First-principles data

Task: estimate the r2SCAN (relaxing) result for a Σ5(210) grain boundary in Cu with S for its roomy atom.
Answer: energy of segregation per defect -1.26 eV, γGB -0.411 J/m2, grain boundary excess volume 1.34 Å and specific resistance AR 0.8667 fΩ m²

Q: What does r2SCAN meta-GGA give for a (20-23) grain boundary in Ru with O in hole 3?
A: The energy of segregation per defect is -1.04 eV, the γGB is 1.22 J/m2, the grain boundary excess volume is 0.517 Å and the specific resistance AR is 0.9798 fΩ m².

Q: What does r2SCAN meta-GGA give for the second structural variant of the Σ19(331) boundary in copper with oxygen segregated to interstitial position 1?
A: The energy of segregation per defect is -0.877 eV, the γGB is 0.617 J/m2, the grain boundary excess volume is 0.394 Å and the specific resistance AR is 0.5587 fΩ m².

Q: What does PET-MAD (a learned potential) give for a Σ3(112) grain boundary in Mo with its roomy atom taken out?
A: The energy of segregation per defect is -2.65 eV and the grain boundary excess volume is 0.0189 Å.

Task: estimate the PET-MAD (a learned potential) result for the F-decorated Σ7(123) GB in W (interstitial position 3).
Answer: energy of segregation per defect -4.16 eV and grain boundary excess volume 0.744 Å

Task: estimate the PET-MAD (a learned potential, grain ang: 18, relaxed ang: 13) result for a Σ5(310) grain boundary in Cu with P in hole 1.
Answer: energy of segregation per defect -0.637 eV and grain boundary excess volume 0.807 Å

Task: estimate the PET-MAD (a learned potential) result for a (10-13) grain boundary in Ru with C at interstitial sites 1 and 3.
Answer: energy of segregation per defect -0.614 eV, γGB -0.26 J/m2 and grain boundary excess volume 0.498 Å

Task: estimate the PET-MAD (a learned potential) result for a Σ3(112) GB in Ir with S segregated to the large-volume substitutional site in a 2-fold supercell.
Answer: energy of segregation per defect -0.839 eV, γGB 0.472 J/m2 and grain boundary excess volume 0.653 Å

Q: What does PET-MAD (a learned potential) give for a Σ5(210) grain boundary in Rh with H in hole 1?
A: The energy of segregation per defect is -0.278 eV, the γGB is 1.09 J/m2 and the grain boundary excess volume is 0.442 Å.

Q: What does r2SCAN (on a learned potential's structure, coarse mesh) give for the C-decorated Σ7(123) GB in Cu (interstitial position 2)?
A: The energy of segregation per defect is -0.673 eV and the γGB is 0.537 J/m2.

Q: What does PET-MAD (a learned potential) give for a Σ9(114) grain boundary in Mo with C in hole 1 and C in hole 2 and S for its tight atom?
A: The energy of segregation per defect is -1.79 eV and the grain boundary excess volume is 1.19 Å.

Task: estimate the PET-MAD (a learned potential, grain ang: 18, relaxed ang: 13) result for the C-decorated Σ7(123) GB in Mo (interstitial position 1).
Answer: energy of segregation per defect -1.54 eV, γGB 0.424 J/m2 and grain boundary excess volume 0.238 Å